Calculated properties

| Formula | Space group | Case | Functional | Remark | Equilibrium activation energy of diffusion by V vacancies, from its most stable site (V-rich) [eV] | Equilibrium activation energy of diffusion by V vacancies, from its most stable site (N-rich) [eV] |
|---|---|---|---|---|---|---|
| vanadium mononitride | P-6m2, #187 | Fe in solid solution, chemical-potential range limited by precipitation of the pure elements or by vacancies forming spontaneously, without other compounds as competing phases | r2SCAN | this method missed its lab check | 6.80 | 4.09 |